Simulation summary

Compound & Space group & System & Method & Remark & Weighted surface energy of the Wulff shape [J m⁻²] & Area fraction of the dominant facet family in the Wulff shape [%] & Degree of flatness of the equilibrium particle shape & Degree of elongation of the equilibrium particle shape & Sphericity (Wulff construction) & 5 nm particle formation energy [eV atom⁻¹] \\
\hline
Y-Hg compound YHg$_2$ & P6/mmm & face: (0 0 1) & r²SCAN & - & 0.91 & 56 & 1.23 & 1 & 0.96 & -0.325 \\
KN$_{18}$Si$_6$TaW$_6$ & C2/m & - & r²SCAN & - & 0.72 & 81 & 7.59 & 1 & 0.50 & -0.888 \\
calcium carbide (Ca$_2$C$_3$) & C2/m & - & r²SCAN & - & 0.86 & 31 & 1.18 & 1.25 & 0.83 & -0.167 \\
Cs-Ag-Cd compound CsAg$_7$Cd$_8$ & P-31m & - & r2SCAN+rVV10 & - & 0.55 & 48 & 2.01 & 1 & 0.82 & 0.080 \\
AlF3 & R-3 & face: (0 0 1) & r²SCAN & - & 0.63 & 61 & 1 & 1.13 & 0.91 & -3.668 \\
AgGe$_{20}$O$_{36}$ & P-1 & - & r²SCAN & - & 0.58 & 60 & 2.8 & 1.19 & 0.70 & -1.615 \\
Rb2ZrTe3O12 & R-3m & - & r²SCAN & - & 0.99 & 52 & 1 & 1.28 & 0.92 & -1.641 \\
CoPt6 & P-3m1 & - & r²SCAN & - & 1.47 & 39 & 1.68 & 1 & 0.86 & 0.153 \\
ordered Sr$_{0.5}$Ca$_{0.5}$Er$_3$Ir$_7$Si$_7$ & P4mm & - & r²SCAN & - & 0.83 & 73 & 5.09 & 1 & 0.60 & -0.946 \\
As$_3$Sc$_7$Se & P4/nmm & - & r²SCAN & - & 0.72 & 53 & 2.28 & 1 & 0.80 & -1.093 \\
lithium titanium nitride (Li$_2$Ti$_4$N$_5$) & P-3m1 & face: (0 1 6) & r²SCAN & - & 0.61 & 67 & 4.51 & 1 & 0.61 & -1.548 \\
tin selenide (SnSe$_2$) & I-42d & - & r2SCAN+rVV10 & with most of the surface rearranged & 0.46 & 68 & 1 & 1.09 & 0.92 & -0.261 \\
Bi$_5$LaS$_{12}$Sb$_2$ & P2$_1$/m & - & r2SCAN+rVV10 & with most of the surface rearranged & 0.40 & 36 & 1.29 & 1.43 & 0.87 & -0.579 \\
CaCoRuSi$_2$Y & P-4m2 & - & r²SCAN & - & 0.90 & 58 & 2.99 & 1 & 0.76 & -0.513 \\
X1-Gd$_2$O$_5$Si & - & - & r2SCAN+rVV10 & - & 1.15 & 28 & 1.15 & 1.07 & 0.88 & -3.504 \\
Cd4Ti8N7 & P-3m1 & face: (0 1 5) & r²SCAN & - & 0.78 & 59 & 3.07 & 1 & 0.70 & -1.362 \\